Simulation summary

Calculations on Ba3Ir4Ge4 (I-43m) with r2SCAN yield a reflection dip wavelength λ_dip of 500 nm and a R_min at the reflectivity dip of 37 %.
Calculations on Y2NiAl6Si4 (R-3m) with r2SCAN yield a reflection dip wavelength λ_dip of 510 nm and a R_min at the reflectivity dip of 45 %.
With r2SCAN, we obtain for Sc5Ru4Rh (P4/mmm) a reflection dip wavelength λ_dip of 650 nm and a R_min at the reflectivity dip of 33 %.
Calculations on Zr8Cu (I4/mmm) with r2SCAN yield a reflection dip wavelength λ_dip of 530 nm and a R_min at the reflectivity dip of 53 %.
Calculations on Ti2AsSe6 (C2/m) with r2SCAN+rVV10 yield a reflection dip wavelength λ_dip of 490 nm and a R_min at the reflectivity dip of 29 %.
With r2SCAN, we obtain for Ni2InGa (P63/mmc) a reflection dip wavelength λ_dip of 410 nm and a R_min at the reflectivity dip of 35 %.
Calculations on Nb8Sn2Ge (C2/m) with r2SCAN yield a reflection dip wavelength λ_dip of 420 nm and a R_min at the reflectivity dip of 51 %.
With r2SCAN+rVV10, we obtain for 1T-HfTe2 (P-3m1) a reflection dip wavelength λ_dip of 430 nm and a R_min at the reflectivity dip of 22 %.
With r2SCAN, we obtain for Sc3PtAl3Sn2 (P-62m) a reflection dip wavelength λ_dip of 440 nm and a R_min at the reflectivity dip of 45 %.
Calculations on NiPSe (P213) with r2SCAN yield a reflection dip wavelength λ_dip of 740 nm and a R_min at the reflectivity dip of 40 %.
With r2SCAN, we obtain for Ti3Ni4Ge2Si2 (Immm) a reflection dip wavelength λ_dip of 720 nm and a R_min at the reflectivity dip of 52 %.
With r2SCAN, we obtain for La3YRu8P8 (P4/mmm) a reflection dip wavelength λ_dip of 630 nm and a R_min at the reflectivity dip of 42 %.
Calculations on CuAu5Zn6 (Immm) with r2SCAN yield a reflection dip wavelength λ_dip of 430 nm and a R_min at the reflectivity dip of 61 %.
With r2SCAN, we obtain for Ba2AgAu3Sn4 (P-4m2) a reflection dip wavelength λ_dip of 560 nm and a R_min at the reflectivity dip of 44 %.
With r2SCAN, we obtain for Sc3Ru4In (R-3m) a reflection dip wavelength λ_dip of 630 nm and a R_min at the reflectivity dip of 35 %.
With r2SCAN, we obtain for ScMgMo (P4/nmm) a reflection dip wavelength λ_dip of 580 nm and a R_min at the reflectivity dip of 56 %.